DFT results

compound & case & functional & smallest Zr-Rh spacing around the Zr solute [Å] & Q_Bader(Zr solute) [e] & site volume of the Zr solute from Voronoi tessellation [Å3] \\
\hline
Zr at the Σ5 (310)[001] symmetric tilt grain boundary in fcc Rh & most stable site, one solute atom per 0.91 nm² & DFT (r2SCAN) & 2.73 & 1.81 & 17.1 \\